compound; case; method; electron effective mass [mₑ]; expt.
CdTe (cadmium telluride); +1.2% biaxial strain in the (001) plane; DFT-r2SCAN; 0.09; unstrained CdTe (cubic, F-43m): electron mass 0.096 m_e